{"formula": "cubic diamond (C)", "case": "substitutional aluminum dopant neighboring a substitutional boron dopant, charge -1, C3v symmetry", "xc": "RPBE at r2SCAN's lattice", "mean distance from B to 3 C neighbours (for the defect's B) [Å]": 1.531}
{"formula": "4H-SiC", "case": "boron dopant on a silicon site neighboring a scandium dopant on a silicon site, 4H polytype, charge -1, Cs symmetry", "xc": "r²SCAN", "mean distance from B to 3 C neighbours (for the defect's B) [Å]": 1.724, "net spin moment [μB]": 1}